Simulation summary

We ran r²SCAN on tetragonal CuGaTe₄Zn₂ (space group I4̄2m) and found that its volumetric mass density is 5.76 g cm⁻³, its energy relative to competing phases is 5 meV per atom and its crystal binding energy relative to isolated atoms is 2.80 eV/atom.